Simulation summary

Task: estimate the r2SCAN meta-GGA result for HfMn₆Ta₅ (Cmmm).
Answer: permittivity at 633 nm (ε1) 21 and permittivity at 633 nm (ε2) 33

Task: estimate the r2SCAN meta-GGA result for Au₆SiSr (R3̄m).
Answer: permittivity at 633 nm (ε1) -5.0 and permittivity at 633 nm (ε2) 25

Q: What does r2SCAN meta-GGA give for CGaTaZr (P6̄m2)?
A: The permittivity at 633 nm (ε1) is 4.2 and the permittivity at 633 nm (ε2) is 18.

Task: estimate the r2SCAN meta-GGA result for Al₆MgRh₅ (Immm).
Answer: permittivity at 633 nm (ε1) -3.5 and permittivity at 633 nm (ε2) 10

Q: What does r2SCAN meta-GGA give for SnTiZn (Amm2)?
A: The permittivity at 633 nm (ε1) is 3.6 and the permittivity at 633 nm (ε2) is 23.

Q: What does r2SCAN meta-GGA give for CaSnZn (P6₃/mmc)?
A: The permittivity at 633 nm (ε1) is 14 and the permittivity at 633 nm (ε2) is 32.

Q: What does r2SCAN meta-GGA give for NU (R3̄m)?
A: The permittivity at 633 nm (ε1) is 6.6 and the permittivity at 633 nm (ε2) is 21.

Task: estimate the r2SCAN meta-GGA result for Ti2MoGe (P4/mmm).
Answer: permittivity at 633 nm (ε1) 9.2 and permittivity at 633 nm (ε2) 29

Task: estimate the r2SCAN meta-GGA result for Au₆GaGe₂ (C2/m).
Answer: permittivity at 633 nm (ε1) -19 and permittivity at 633 nm (ε2) 18

Q: What does r2SCAN meta-GGA give for Ga₄La₃Rh₄ (I4̄3m)?
A: The permittivity at 633 nm (ε1) is 2.8 and the permittivity at 633 nm (ε2) is 15.

Q: What does r2SCAN meta-GGA give for CuFe₂Pt₃ (P4/mmm)?
A: The permittivity at 633 nm (ε1) is -4.1 and the permittivity at 633 nm (ε2) is 28.

Q: What does r2SCAN meta-GGA give for GaGeSc₂ (P2₁/m)?
A: The permittivity at 633 nm (ε1) is 7.5 and the permittivity at 633 nm (ε2) is 12.